{"compound": "BaSrZrTiO₆", "space_group": "F-43m", "method": "LAK", "mean electron effective mass [electron masses]": 0.70}
{"compound": "TiNiAl2", "space_group": "Cmcm", "system": "(001) surface, 15.6 Å film", "method": "PBEsol", "work function [eV]": 4.06}
{"compound": "ZrNbRuC", "space_group": "P-6m2", "method": "PBEsol+DMFT", "largest lasting moment of a d shell in the paramagnet [μB]": 0.095, "largest instantaneous moment of a d shell [μB]": 1.674}
{"compound": "BaSrAl₄O₈", "space_group": "Imm2", "system": "neutral H interstitial defect, 28-atom supercell, referenced to the pure elements", "method": "SevenNet-0+D3(BJ) (machine-learned potential)", "formation energy [eV]": 1.54}
{"compound": "Cs2KRbHg2Te2", "space_group": "P4222", "method": "revM06", "remark": "doubtful: it includes the strain energy of another functional's geometry", "energy of mixing from CsRbHgTe and CsKHgTe in the P4222 structure [meV/atom]": 7.198}
{"compound": "ordered P₂Se₁.₅S₁.₅", "space_group": "P2₁", "method": "PBEsol+D3", "remark": "doubtful: it includes the strain energy of another functional's geometry", "formation energy [eV per atom]": -0.11}
{"compound": "ZnCd4S2Te3", "space_group": "Cm", "method": "PET-OMat-S (machine-learned potential)", "elastic Debye temperature [K]": 189.0}
{"compound": "Ti₂NbMn₃", "space_group": "P4/mmm", "method": "BEEF-vdW", "volume [Å³ per atom]": 13.6}